DFT results

Al2CO (space group P-4m2) by GGA-PBEsol -> computed largest gap near EF 0.936 eV, computed energy separation between the highest filled and lowest empty states 0.936 eV
HfSbSe₄ (space group C2/m), two-dimensional crystal, 2-layer slab by r²SCAN (remark: doubtful) -> electron work function 5.76 eV
Li4HF3 (space group Pm-3m), O substituting for F, 1 in 12 by r²SCAN -> computed largest gap near EF 6.973 eV, computed energy separation between the highest filled and lowest empty states 0.444 eV
Ta₈Nb (space group I4/mmm) by HSE -> computed energy band gap 0.00 eV